Calculated properties

We ran vdW-DF3-opt2 on a zinc-on-platinum substitution in Pt$_{2}$W (space group Immm) (1 in every 18 substituted) and found that its D(E) averaged from about 0.4 eV below to about 0.4 eV above E$_{F}$ is 0.518 states/eV per atom.

We ran SCAN on the neutral tin vacancy (next to 4 Sn) in ordered Sn$_{0.3}$Ge$_{0.7}$ (space group I$\bar{4}$m2) (30-atom simulation cell) and found that its D(E) averaged from about 0.4 eV below to about 0.4 eV above E$_{F}$ is 0.140 states/eV per atom.